Crystal	System	Method	Remark	Result
Ir(211) precovered with 2.2 B/nm² and bearing adsorbed Ir(C2H4)2(acac)	1.82 nm² cell, acac: acetylacetonate	rev-vdW-DF2	it may split as it lands	longest C-C bond length within the adsorbate 1.51 Å; C-H bond length within the adsorbate 1.18 Å; longest Ir-O bond length within the adsorbate 2.22 Å; longest C-O bond length within the adsorbate 1.39 Å
Hf(N(CH3)2)2Cp(NH) adsorbed on Hf/N-terminated HfN(100)	-	rev-vdW-DF2	-	longest C-C bond length within the adsorbate 1.42 Å